First-principles data

At the r2SCAN level, Ag substituting for Cu in Ni3Cu3Sn2 (P-6m2) (16.7% Ag) shows a density of states within about 0.4 eV of the Fermi level of 0.507 states/eV per atom.
According to r²SCAN+rVV10, Ba$_2$Mn$_2$Bi$_2$O (P6$_3$/mmc) (remark: not the ground state) has a density of states within about 0.4 eV of the Fermi level of 0.110 states/eV per atom, a spin polarisation near the Fermi level of -17.06 % and a largest spin moment on one atom of 3.732 μB.
According to PBEsol, substitutional Au on the Ni site in yttrium nickel borocarbide (YNi$_2$B$_2$C) (I4/mmm) (10% Au-doped) has a density of states within about 0.4 eV of the Fermi level of 0.427 states/eV per atom.
At the r2SCAN level, BaSrCuO3 (Pmmn) shows a density of states within about 0.4 eV of the Fermi level of 0.129 states/eV per atom and a spin polarisation near the Fermi level of 15.83 %.
At the PW91 level, MgSc$_2$Ga$_2$ (P4/mbm) shows a density of states within about 0.4 eV of the Fermi level of 0.710 states/eV per atom.
According to PBEsol, Hf5GaSn3 (P63/mcm) has a density of states within about 0.4 eV of the Fermi level of 0.551 states/eV per atom.
At the PBEsol level, Al substituting for Ge in PdNiGeSi (Pmn21) (1 in 8) shows a density of states within about 0.4 eV of the Fermi level of 0.284 states/eV per atom.
According to PBEsol, Hf substituting for Ta in TiTaW2 (Pmmm) (1 in 8) has a density of states within about 0.4 eV of the Fermi level of 1.061 states/eV per atom.
According to PBE, a neutral Fe vacancy defect (next to 2 Co and 6 Fe) in Fe$_7$Co (Im$\bar{3}$m) (calculated in a cell of 32 atoms) has a density of states within about 0.4 eV of the Fermi level of 0.816 states/eV per atom, a spin polarisation near the Fermi level of -8.98 % and a largest spin moment on one atom of 2.624 μB.
At the PBEsol level, a neutral N-on-C antisite in Hf2CN (R-3m) (52-atom cell) shows a density of states within about 0.4 eV of the Fermi level of 0.222 states/eV per atom.
According to PBE, NbMo$_3$C$_2$N$_2$ (P3m1) has a density of states within about 0.4 eV of the Fermi level of 0.298 states/eV per atom.
According to PBE, CoNi$_3$Si$_8$ (Pmmm) has a density of states within about 0.4 eV of the Fermi level of 0.177 states/eV per atom.
At the r2SCAN level, substitutional As on the Se site (site 2 of 3) in ordered PdSe$_{1.5}$S$_{0.5}$ (Pc) (16.7% As-doped) shows a density of states within about 0.4 eV of the Fermi level of 0.508 states/eV per atom.
At the PBE level, antifluorite dipotassium hexabromoosmate shows a density of states within about 0.4 eV of the Fermi level of 0.420 states/eV per atom, a spin polarisation near the Fermi level of -74.87 % and a largest spin moment on one atom of 1.411 μB.
At the PBE level, substitutional Sn on the Ti site in HfTiSe$_2$Te$_2$ (P3m1) (substitution level 1/4) shows a density of states within about 0.4 eV of the Fermi level of 0.295 states/eV per atom.
According to PBEsol, a neutral Si vacancy defect (site 4 of 4) in ordered TiSi$_{0.625}$Ge$_{0.375}$ (P2/m) (calculated in a cell of 32 atoms) has a density of states within about 0.4 eV of the Fermi level of 0.659 states/eV per atom.